Within DD-RSH-CAM, lutetium tungsten nitride (LuWN3) (R3c) is found to have a calculated direct gap Eg,dir of 2.459 eV.
Within r²SCAN, cadmium aluminum phosphide (Cd3Al2P4) (C2/c) is found to have a calculated direct gap Eg,dir of 1.431 eV.